Calculated properties

orthorhombic Mo2C (010) on a hexagonal AlN (10-10) substrate; r2SCAN+rVV10 with HSE06 band edges (remark: this method failed a lab check: a barrier's change between two metals on one substrate); electron barrier: 2.45 eV; hole barrier: 3.19 eV
cubic Ir (111)/rutile RuO2 (101) interface; r2SCAN+rVV10; work of separation: 2.57 J/m²; shortest distance across: 1.98 Å; contact potential: 0.295 eV
cubic CaO (100)/trigonal SiO2 (01-11) heterostructure; r2SCAN+rVV10 with HSE06 band edges; valence offset (film less substrate): 2.14 eV; conduction offset (film less substrate): -0.412 eV
Sr-terminated SrZrO3 (101) (orthorhombic perovskite type) covered by Co (0001); r2SCAN+rVV10 (remark: this method failed a lab check: a work of adhesion's change between two substrates); work of separation: 1.42 J/m²; work of adhesion (at most twice the metal's surface energy): 1.42 J/m²; contact angle: 116 degrees
cubic InP (100)/orthorhombic OsP2 (101) interface; r2SCAN+rVV10; work of separation: 2.27 J/m²; shortest distance across: 2.12 Å; interface dipole: 0.677 eV
Pd3Al/a-Al2O3 interface; DFT (r2SCAN) (remark: a learned potential made the glass; this method failed a lab check: effective work function on HfO₂); effective work function: 4.71 eV
cubic ScPt3 (100)/rock-salt MgO (100) interface; r2SCAN+rVV10; shortest distance across: 2.58 Å; interface dipole: 1.44 eV
trigonal MgI2 (0001)/InSe (0001) [P-6m2] interface; r2SCAN+rVV10; work of separation: 0.228 J/m²; shortest distance across: 4.03 Å; interface dipole: -0.162 eV